| compound | space group | system | functional | remark | magnetic moment [μB/atom] | expt. |
|---|---|---|---|---|---|---|
| MnGeO4 | Cmmm | - | RPBE | not the ground state | 0.5 | - |
| FeNiS2 | Fd-3m | - | rVV10 | - | 0.6 | - |
| cubic FeCoMn2 | F-43m, cubic | - | DFT-r2SCAN | - | 3.0 | - |
| tetragonal Fe6PtNi | P4/mmm, tetragonal | uniaxial strain ε = +1.5% along [110] | SCAN | - | 2.3 | - |
| monoclinic HfMn3Fe3SiGe5 | P2, monoclinic | (100)-plane biaxial strain: -1.6% | AM05 | - | 0.7 | - |
| CdCl2-type NiI2 | R-3m, rhombohedral | - | r2SCAN+rVV10 | - | 0.0 | - |
| monoclinic TlVF4 | C2/c, monoclinic | - | DFT-r2SCAN | - | 0.3 | - |
| MnFe2O4 | Fd-3m | - | RPBE | - | 1.0 | saturation moment per atom 0.714 μB (spinel, 0 K) |